Simulation summary

Task: estimate the r2SCAN+rVV10 result for an α-In2Se3-type monolayer of In2Se3 (at +4% biaxial strain, uniform polarization reversal at fixed lattice, starting with the fourfold metal below and sixfold above, s is the path length over all atoms) (remark: not checked against measurements).
Answer: height of the middle anion above the metals' mean at s = 0.3 Å 0.44 Å, height of the middle anion above the metals' mean at s = 0.61 Å 0.42 Å, height of the middle anion above the metals' mean at s = 0.92 Å 0.38 Å, height of the middle anion above the metals' mean at s = 1.24 Å 0.32 Å, height of the middle anion above the metals' mean at s = 1.55 Å 0.26 Å and height of the middle anion above the metals' mean at s = 1.86 Å 0.18 Å